Simulation summary

Formula, Space group, Functional, Result, measured
CdS, R3m, r2SCAN and r2SCAN+rVV10, ε_∞ 5.42; phonon contribution to the static permittivity 3.35; index of refraction 2.33; optical birefringence 0.010; R (below E_g) 0.159; electronic polarizability volume 7.12 Å³ per formula unit, "CdS (P63mc): electronic permittivity = 5.26; CdS (hexagonal, P63mc): size of the birefringence = 0.023 (at 589 nm); CdS (phase not stated): refractive index = 2.5 (average index, visible)"
Ba3IrO7, P4/mbm, HSE06, ε_∞ 8.31; index of refraction 2.88; optical birefringence 0.168; R (below E_g) 0.235; electronic polarizability volume 29.4 Å³ per formula unit, -
Hg2OI, C2/c, r2SCAN and r2SCAN+rVV10, ε_∞ 7.08; phonon contribution to the static permittivity 9.03; index of refraction 2.66; optical birefringence 0.549; R (below E_g) 0.206; electronic polarizability volume 16.1 Å³ per formula unit, -
B1 KBr, -, r2SCAN and r2SCAN+rVV10, ε_∞ 2.48; phonon contribution to the static permittivity 2.08; index of refraction 1.58; optical birefringence 0.000; R (below E_g) 0.050; electronic polarizability volume 5.52 Å³ per formula unit, "electronic permittivity = 2.43, refractive index = 1.53 (infrared window)"
C4H5LiO6, P21, HSE06, ε_∞ 2.29; index of refraction 1.51; optical birefringence 0.099; R (below E_g) 0.042; electronic polarizability volume 10.5 Å³ per formula unit, -
Ba2CoO4, Pnma, r2SCAN+U and PBEsol+U, ε_∞ 5.15; phonon contribution to the static permittivity 14.2; index of refraction 2.27; optical birefringence 0.153; R (below E_g) 0.151; electronic polarizability volume 16.3 Å³ per formula unit, -
c-Zr3N4, I-43d, HSE06, ε_∞ 10.2; index of refraction 3.19; optical birefringence 0.000; R (below E_g) 0.273; electronic polarizability volume 14.0 Å³ per formula unit, Zr3N4 (phase not stated): refractive index = 3.2
KTeF5, Pbcm, r2SCAN, ε_∞ 2.11; phonon contribution to the static permittivity 2.30; index of refraction 1.45; optical birefringence 0.029; R (below E_g) 0.034; electronic polarizability volume 7.82 Å³ per formula unit, -
rock-salt BaTe, Fm-3m, r2SCAN and r2SCAN+rVV10, ε_∞ 5.37; phonon contribution to the static permittivity 5.72; index of refraction 2.32; optical birefringence 0.000; R (below E_g) 0.158; electronic polarizability volume 12.2 Å³ per formula unit, "electronic permittivity = 5.66 (rock-salt), refractive index = 2.44 (at 589 nm)"
CsLaZnTe3, Cmcm, r2SCAN and r2SCAN+rVV10, ε_∞ 5.84; phonon contribution to the static permittivity 5.22; index of refraction 2.42; optical birefringence 0.381; R (below E_g) 0.172; electronic polarizability volume 33.8 Å³ per formula unit, -
Rb2NaMnF6, I4/mmm, r2SCAN+U and HSE06, ε_∞ 2.15; phonon contribution to the static permittivity 3.88; index of refraction 1.47; optical birefringence 0.033; R (below E_g) 0.036; electronic polarizability volume 9.94 Å³ per formula unit, -
Mg3ZnO4, R-3m, r2SCAN, ε_∞ 3.34; phonon contribution to the static permittivity 9.20; index of refraction 1.83; optical birefringence 0.016; R (below E_g) 0.086; electronic polarizability volume 7.86 Å³ per formula unit, -
alpha-BeBr2, -, HSE06, ε_∞ 2.99; index of refraction 1.73; optical birefringence 0.108; R (below E_g) 0.071; electronic polarizability volume 7.48 Å³ per formula unit, -
SrMgSi, Pnma, HSE06, ε_∞ 15.2; index of refraction 3.89; optical birefringence 0.277; R (below E_g) 0.350; electronic polarizability volume 15.0 Å³ per formula unit, -
TbMn2O5, Pbam, HSE06, ε_∞ 5.31; index of refraction 2.30; optical birefringence 0.306; R (below E_g) 0.156; electronic polarizability volume 12.4 Å³ per formula unit, -
BiScSe3, P21/m, r2SCAN and r2SCAN+rVV10, ε_∞ 10.1; phonon contribution to the static permittivity 20.8; index of refraction 3.19; optical birefringence 0.508; R (below E_g) 0.273; electronic polarizability volume 24.6 Å³ per formula unit, -